DFT results

1. GeSi3 (space group P-4m2, No. 115), Mn interstitial defect (Mn_{i}), ordered phase of the alloy: DD-RSH-CAM (remark: a lower state may be missing; this method missed its lab check) highest stable charge 2 e, lowest stable charge 0.00 e
2. CuAu-ordered AlGaAs2, Si interstitial defect (Si_{i}), ordered phase of the alloy: r2SCAN with HSE06 band edges (remark: a further charge may be stable; a charge may not be stable; a lower state may be missing; the guest may have taken a host atom's site) highest stable charge 4 e
3. ZrHfO4 (space group P-1, No. 2), substitutional P on the Hf site (P_{Hf}), ordered phase of the alloy: DFT-HSE06 (remark: this method missed its lab check) highest stable charge 1 e, lowest stable charge -1 e
4. 3C-SiC (space group F-43m, No. 216), substitutional Bi on the C site (Bi_{C}): DFT-HSE06 (remark: a charge may not be stable; a further charge may be stable; this method missed its lab check) highest stable charge 2 e